Calculated properties

r²SCAN+rVV10 gives the band of the torsion of OH bonded to Si (one mode per cell) at the reacting site before the step O-HfCl3* + MeNH2 → O-HfCl2(NHMe)* + HCl (earlier: HfCl4 binds at O-H and loses Cl as HCl) on Q³ α-cristobalite SiO₂(101) surface (4.9 SiOH nm⁻²) (simulation cell of 1.6 nm²) (remark: such values missed their lab check in r2SCAN+rVV10) a harmonic frequency of 509 cm-1 and a harmonic wavenumber ν̃ of the deuterated analogue (D instead of H) of 369 cm-1.